OsAl [Pm-3m], dissolved Ru, rich limits set by the pure elements or spontaneous vacancies, ignoring other compounds by optB86b-vdW on r2SCAN geometries (remark: the same calculation in r2SCAN missed its lab check; this route is in doubt) => equilibrium activation energy of diffusion by Os vacancies, from its most stable site (Os-rich) 4.12 eV, equilibrium activation energy of diffusion by Al vacancies, from its most stable site (Os-rich) 7.45 eV, equilibrium activation energy of diffusion by Os vacancies, from its most stable site (Al-rich) 3.38 eV, equilibrium activation energy of diffusion by Al vacancies, from its most stable site (Al-rich) 9.66 eV